First-principles data

Crystal	Symmetry	Method	Remark	Magnetic moment [μB per atom]
Ba2Sb2Te5	C2221, orthorhombic	DFT (r2SCAN)	-	0.00
LiCo2Ge	Fm-3m	DFT (r2SCAN)	-	0.00
Zr3CO4	P-3m1, trigonal	r²SCAN+rVV10	-	0.00
Cd7GeTe8	P3m1	HSE06+D3	-	0.00
FeSbO4	Cmmm	r²SCAN+U+rVV10	-	0.00
MnPd8	P-1	DFT (r2SCAN)	-	0.76
AlVBO5	P21/c, monoclinic	r²SCAN+U	the magnetic order is undecided	0.12
NiPtGeO5	Pnnm, orthorhombic	r²SCAN+U	-	0.00
strontium niobium vanadium oxide SrNbVO6	P4/mmm, tetragonal	DFT (r2SCAN)	-	0.00
BeGaSiP3	Cc, monoclinic	r²SCAN+rVV10	-	0.00
Pd3Pb2As	Cmc21	DFT (r2SCAN)	-	0.00
nickel iron hafnium oxide NiFeHfO5	Cc, monoclinic	r²SCAN+U	-	0.00